Simulation summary

We ran rSCAN on ordered ZnGeSb$_{1.5}$P$_{0.5}$ (#5) and found that its calculated E$_g$ is 0.41 eV.
We ran HSE06 on Mg2La2Bi2O (I4/mmm) and found that its calculated E$_g$ is 0.00 eV.
We ran HSE06 on a (1 0 0)-oriented Cu$_7$Rh$_3$ surface (#12) (12.9 Å slab) and found that its calculated E$_g$ is 0.00 eV.
We ran HSEsol+SOC on a (1 1 0)-oriented LaAsP surface (#14) (10.1 Å slab) and found that its calculated E$_g$ is 0.00 eV.
We ran vdW-DF3-opt1 on FeMn$_2$ (#15) and found that its calculated E$_g$ is 0.00 eV.
We ran HSE06 on Mg2LaAs2 (P-3m1) and found that its calculated E$_g$ is 0.00 eV.
When Pd$_{10}$Mn (#12) is calculated with PBEsol+DMFT, the calculated E$_g$ is 0.00 eV.
We ran PBEsol+SOC on a (1 1 0)-oriented Ag$_2$BaSiSe$_2$Te$_2$ surface (#42) (3.6 Å slab) and found that its calculated E$_g$ is 1.66 eV.
We ran HSE06 on GaPdSrBa (#160) and found that its calculated E$_g$ is 0.00 eV.
We ran MS-B86bl on GaV$_2$C (#160) and found that its calculated E$_g$ is 0.00 eV.
We ran HSE06 on the (10-10) surface of ZnRhF6 (R-3) (4.3 Å film) (remark: doubtful: the gap is so narrow that the bands may be crossed or inverted) and found that its calculated E$_g$ is 0.10 eV.
We ran HISS on the (001) surface of OsBiSe (P21/c) (12.0 Å film) (remark: doubtful: the run may have ended in a false, metastable or unconverged electronic or spin state) and found that its calculated E$_g$ is 0.00 eV.